Al2Ga3Sb3Se3 (No. 25) by MS2 (remark: doubtful: it includes the strain energy of another functional's geometry) -> E_mix (ref. Al5Sb3Se3 and Ga5Sb3Se3, both Pmm2) 20.34 meV atom⁻¹
Al4GaSb3Se3 (No. 25) by MS2 (remark: doubtful: it includes the strain energy of another functional's geometry) -> E_mix (ref. Al5Sb3Se3 and Ga5Sb3Se3, both Pmm2) -24.07 meV atom⁻¹
AlGa4Sb3Se3 (No. 25) by PBEsol -> E_mix (ref. Al5Sb3Se3 and Ga5Sb3Se3, both Pmm2) 26.16 meV atom⁻¹